Simulation summary

According to LAK on r²SCAN geometries, a Zn atom (bonded to 4 O at 1.94 to 2.08 Å) in a-InGaZnO4 cooled at a rate of 270 × 10¹² K/s (pristine, quenched model 2) (remark: such values missed their lab check; a learned potential made the glass) has a nuclear quadrupole coupling constant C_Q of ⁶⁷Zn of -17.9 MHz.